r2SCAN-D4/SMD//B3LYP-D4 run on aqueous cleavage of the Si-O bond of Si(OH)3-OH by water (helped by ethylenediamine), 3 additional explicit water molecules, 1 M etchant, associative mechanism (remark: this method missed its lab check) finished: activation free energy at 25 °C (largest rise from the reactants or any earlier minimum) = 50.4 kJ mol⁻¹, decadic logarithm of the Eyring–Polanyi rate per bond in s⁻¹ at 25 °C with etchant at 1 mol dm⁻³ = 4.0
harmonic transition-state theory on r2SCAN+rVV10//rev-vdW-DF2 run on loss of one F atom from adsorbed PF₂ to the Pt(111) surface, leaving PF* and F* (remark: the same calculation in rev-vdW-DF2 missed its lab check on barriers) finished: log10 of the forward rate coefficient in s⁻¹ at 200 °C = 0.9, log10 of the forward rate coefficient in s⁻¹ at 300 °C = 3.0, log10 of the forward rate coefficient in s⁻¹ at 400 °C = 4.4, log10 of the reverse rate coefficient in s⁻¹ per surface site at 300 °C, for unit coverages of the reacting species = 10.1
RPBE//rev-vdW-DF2 run on CHCHCHCHCH adsorbed on Ir(100) (remark: the same calculation in rev-vdW-DF2 missed its lab check; some starts fell apart, so it may be short-lived) finished: formation energy relative to CH₄(g) and H₂(g) = 5.18 eV
r2SCAN+rVV10 run on hydrogen-passivated (2×1) reconstruction of the silicon (001) surface, outside the reaction site, reaction GeH3SiH3(g) → GeH3* + SiH3* (dissociative adsorption) at neighbouring atoms of two dimers in one row (bare Si and bare Si), surface cell area 2.36 nm² (remark: other bonds change too; the product isn't quite the equation's) finished: ΔE_ZPE of the product state, referenced to the separated reactants = 0.00 eV
RPBE run on Ru [P6₃/mmc], ordered substitutional alloy with V occupying 1/16 of the Ru sites, electrically neutral P-6m2 cell of Ru₁₅V, tensile test along [0001], fully relaxed apart from the imposed strain finished: true stress at 1% tensile strain = 4.98 GPa, true stress at 2.5% tensile strain = 11.9 GPa, true stress at 5% tensile strain = 22.1 GPa, true stress at 7.5% tensile strain = 30.5 GPa, true stress at 8.8% tensile strain = 33.9 GPa, true stress at 10% tensile strain = 36.7 GPa
r2SCAN meta-GGA run on a-InGaO (In:Ga = 1:1), Ga atom (bonded to 6 O; 3.62 Å from the defect) at interstitial H (charge -1; as H on metal; nearest metals In at 1.8 Å, In at 2.1 Å, Ga at 2.7 Å, In at 3.2 Å and Ga at 3.4 Å) (remark: not checked against measurements; a learned potential made the glass; usually not the lowest form at this charge; includes a lasting rearrangement of the glass; without the cell's charged background, about 0.2 eV higher per unit of positive charge; with the core hole its sign may differ) finished: Ga 1s BE shift (initial state only) vs. mean Ga BE of the defect-free film = -0.05 eV, initial-state contribution to the Ga 1s binding energy shift, referenced to the same atom with no defect present = 0.22 eV
BEEF-vdW on rev-vdW-DF2 geometries run on bare monoclinic ZrO2(-111), ordered monolayer of the phosphonic acid C6H2F5O3P (R-PO(OH)2 → RPO3H* + H*, R = pentafluorophenyl, H* on a surface anion), 3.38 molecules per nm², 3 per cell (remark: not checked against measurements; protons moved, so the layer isn't quite the equation's product) finished: monolayer formation energy per molecule from the uncoated substrate and the vapor (negative values favorable) = -2.81 eV
PBEsol on rescaled r2SCAN geometries run on TaN [Fm-3m], free-standing 1.02 nm diameter [110] nanowire, 24 atoms per repeat, as Ta12N12, 300 K, current along the wire (remark: not checked against measurements) finished: ballistic conductance Gb = 4.70 G₀, area-normalized ballistic conductance = 0.448 ×10¹⁵ S/m², Sharvin conductance per unit area relative to the bulk value = 0.269, (σ/τ)/(σ/τ)_bulk at equal constant τ = 0.149, G↑/(G↑ + G↓) in the ballistic limit (↑ = majority spin) = 59 %
DD-PBE0 on HSE06 geometries run on α-Al₂O₃, Ruᵢ, charge +1, spin 1/2, about Ci symmetry, nucleus: O with 4 Al at 1.89 to 2.13 Å and 1 Ru at 2.08 Å, 2.08 Å from the atom with the most spin, mean of 4 alike finished: ¹⁷O A_iso = -5.56 MHz, anisotropic ¹⁷O hyperfine coupling constant b (A∥ = a + 2b) = -1.56 MHz, ∫(ρ↑ − ρ↓) dV over the atom's Voronoi cell = 0.004 electrons
r2SCAN ΔSCF on r2SCAN+rVV10 geometries run on bare 4H-SiC(11-20), Si atom (bonded to 3 C and Cl) of intact adsorbed SiMe3Cl, adsorbed at an areal density of 0.93/nm² (remark: its lab check passed, but had no case like this; at best metastable, as a reacted form is lower; less sure, as electrons probably drifted into a level that the hole pulls down) finished: BE(Si 2p3/2) relative to E_vac of the surface prior to adsorption (single-line experimental calibration) = 107.16 eV, EB(Si 2p3/2) − EB(substrate Si 2p3/2) = 1.62 eV, Si 2p3/2 XPS shift due to final-state effects, measured from the substrate's own peak = 0.92 eV
ωB97X-D3(BJ) run on reactant complex of the gas-phase reaction Hf(CH3)2Cp2 + HOSiH2OSiH2OH → Hf(OSiH2OSiH2OH)(CH3)2Cp + CpH, singlet; path: direct proton transfer from the second OH; second reactant: a molecular model of a pair of neighbouring silanols; surface modeled: silica finished: bond order (Mayer) of the H–C bond formed on going from reactants to products = 0.00, r_H–O (bond formed during the reaction) = 2.07 Å, bond order (Mayer) of the H–O bond formed on going from reactants to products = 0.04
RPBE//rev-vdW-DF2 run on PtCl₂(CO)₂* → PtCl(CO)₂* + Cl* step on PtSi(011) with Si termination, axes b < a < c, and 17.7 Pt per nm² preadsorbed, 1.58 nm² surface supercell (remark: the surface itself rearranges; an adsorbed state may be short-lived) finished: activation energy from the adsorbed reactant = 0.17 eV
LC-ωPBE-D3(BJ)/SMD//B3LYP-D4 run on wet-etch cleavage of the Si-C bond of SiF₃-CH₂OH by OH⁻ in water (cluster stand-in for an as-deposited or plasma-exposed low-k film), plus 3 explicit H2O, etchant conc. 1 M, proceeding associatively on a path other than the lowest found (remark: this method missed its lab check) finished: activation free energy at 25 °C (largest rise from the reactants or any earlier minimum) = 141.2 kJ mol⁻¹
TASK run on B on Si's site near the interface of nitrided SiO2 on the polar faces of 4H-SiC, 3.7 Å into the 4H-SiC from interface 1, the Si face, (0001), of 4H-SiC against nitrided SiO2 (remark: one site in one model; shallow levels aren't counted) finished: favoured charge state with the Fermi energy at the 4H-SiC VBM = 0.00 e, stable charge state for EF at the 4H-SiC conduction band minimum = -1 e
DFT (PBEsol) run on Si₃N₄ [P31c], α-Si₃N₄ structure type, shear on the (11-20) plane along [0001], all other stress components relaxed (remark: the indices depend on the axes' setting, which may be turned 180° about c from the usual one) finished: shear stress (true) at 1.4% applied shear strain = 1.70 GPa, shear stress (true) at 3.5% applied shear strain = 4.27 GPa, shear stress (true) at 7% applied shear strain = 8.52 GPa, shear stress (true) at 10.5% applied shear strain = 12.7 GPa, shear stress (true) at 14% applied shear strain = 16.7 GPa, shear stress (true) at 17.5% applied shear strain = 20.4 GPa
LAK with a full core hole on r2SCAN geometries run on a-InGaO (In:Ga = 1:2), O atom (neighbours Ga at 1.82 Å (which has 3 O), Ga at 1.89 Å (5 O), In at 2.10 Å (6 O); 2.7 Å from the defect) at an O vacancy (charge 0; the missing O was bonded to 3 Ga; nearest metals Ga at 1.4 Å, Ga at 1.6 Å, Ga at 2.3 Å, In at 3.2 Å and In at 3.7 Å), broadening = 1 eV, energy calibrated to expt. ZnO peak (remark: such values missed their lab check; a learned potential made the glass; includes a lasting rearrangement of the glass) finished: O K-edge absorption onset at a cross section of 0.25 Mb = 532.21 eV, center of gravity of the O K-edge absorption from 528 to 548 eV = 539.04 eV, O K-edge XAS peak position (1st of 4 peaks) = 533.9 eV, absorption peak position E_peak at the O K edge (peak 2 of 4) = 537.1 eV, E_peak (O K-edge absorption, peak 3 of 4) = 539.0 eV, photon energy of the 4th of 4 absorption maxima at the oxygen K edge = 543.2 eV